Computed values

Rb2CuAuCl2Br4 (space group I4/mmm), at 0.5 GPa
functional: HSE06
remark: doubtful: two programs disagree under PBEsol
calculated VBM–CBM gap: 1.11 eV

C$_{10}$H$_{14}$O$_4$Pt (space group P-1, triclinic), (001) plane strained biaxially by +0.5%
functional: r²SCAN0
calculated VBM–CBM gap: 4.51 eV

Tl$_2$PdF$_3$Br (space group Amm2, orthorhombic), strained +6.75% in shear between [001] and [100]
functional: PBEsol
calculated VBM–CBM gap: 1.00 eV

Ta$_2$TiNb$_{12}$ (space group I4/m, tetragonal)
functional: HSEsol
calculated VBM–CBM gap: 0.00 eV

Sr$_2$TeCl$_2$ (space group R-3m, rhombohedral)
functional: HSE06+D3
calculated VBM–CBM gap: 3.65 eV

Zr$_3$O (space group P6$_3$22, hexagonal), at 20 GPa
functional: PBEsol
calculated VBM–CBM gap: 0.00 eV

HfCrCN (space group P3m1, trigonal)
functional: vdW-DF-C09
remark: not the ground state
calculated VBM–CBM gap: 0.00 eV

MgCu$_2$HfTe$_4$ (space group I-42m, tetragonal)
functional: PBEsol+SOC
calculated VBM–CBM gap: 0.78 eV

HfAgSi$_2$ (space group P4/nmm, tetragonal)
functional: BLYP
calculated VBM–CBM gap: 0.00 eV

C$_8$H$_6$N$_2$S$_6$ (space group P2$_1$/c, monoclinic)
functional: DSH
calculated VBM–CBM gap: 1.68 eV

monoclinic S$_{2}$SbSnY$_{4}$ (space group P2/m, monoclinic)
functional: HSE03
calculated VBM–CBM gap: 0.00 eV

C$_{10}$H$_{10}$Br$_2$O$_2$ (space group Cc, monoclinic)
functional: r²SCAN0
calculated VBM–CBM gap: 3.67 eV